compound, symmetry, case, functional, remark, result, experimental value
intermetallic CrCo2Al, "Fm-3m, cubic", -, GGA-PBE, -, DOS within ~0.2 eV of EF 0.922 states/eV per atom; average Fermi velocity 1.331 10⁵ m/s; spin polarization near EF 99.61 %; largest local spin magnetic moment μ_spin 1.462 μ_B, -
Nb2CN, R-3m, -0.5% biaxial strain in the (10-10) plane, DFT-LDA, -, DOS within ~0.2 eV of EF 0.317 states/eV per atom; average Fermi velocity 7.354 10⁵ m/s, -
zirconium titanium silicide (ZrTi3Si4), "Pm, monoclinic", +1.8% [100]/[010] shear strain, optB88-vdW, -, DOS within ~0.2 eV of EF 0.320 states/eV per atom, -
NbNi3, Pmmn, -1.2% biaxial strain in the (010) plane, AM05, -, DOS within ~0.2 eV of EF 0.664 states/eV per atom, -
Se, "C2/m, monoclinic", -, r2SCAN+rVV10, doubtful, DOS within ~0.2 eV of EF 0.121 states/eV per atom, -
intermetallic W2CuAl5, "P4/mmm, tetragonal", +1.6% equibiaxial strain in (110), GGA-PBEsol, doubtful, DOS within ~0.2 eV of EF 0.131 states/eV per atom, -
NaHgP, P63mc, on the lattice of NaSnP, GGA-PBE, -, DOS within ~0.2 eV of EF 0.592 states/eV per atom; stiffness matrix element C11 -1.70 GPa; stiffness matrix element C12 -15.31 GPa; stiffness matrix element C13 24.20 GPa; stiffness matrix element C33 16.95 GPa; stiffness matrix element C44 1.02 GPa, -
InBAsSb, Pmm2, +1% biaxial strain in the (001) plane, RPBE, -, DOS within ~0.2 eV of EF 0.450 states/eV per atom; average Fermi velocity 6.306 10⁵ m/s; E_strain 1.159 meV/atom; mean in-plane stress σ∥ (positive = tensile) 0.744 GPa, -
yttrium manganese aluminum antimonide (Y2Mn2AlSb), "Amm2, orthorhombic", -, GGA-PBEsol, -, DOS within ~0.2 eV of EF 1.251 states/eV per atom; spin polarization near EF -28.54 %; largest local spin magnetic moment μ_spin 2.792 μ_B, -
intermetallic CoPt, "Pm-3m, cubic", -, GGA-PBEsol, -, DOS within ~0.2 eV of EF 1.673 states/eV per atom; spin polarization near EF -82.14 %; largest local spin magnetic moment μ_spin 1.886 μ_B, "CoPt (CuAuI type, P4/mmm): ordered moment 1.6 μB (for Co, ordered)"
platinum palladium silicide (Pt4Pd2Si3), "Amm2, orthorhombic", +3.38% [010]/[100] shear strain, GGA-PBE, -, DOS within ~0.2 eV of EF 0.232 states/eV per atom; E_strain 4.304 meV/atom; shear stress τ 2.779 GPa, -
Hf2CN, "P4/mmm, tetragonal", +2% equibiaxial strain in (100), r²SCAN, -, DOS within ~0.2 eV of EF 0.218 states/eV per atom; average Fermi velocity 9.259 10⁵ m/s, -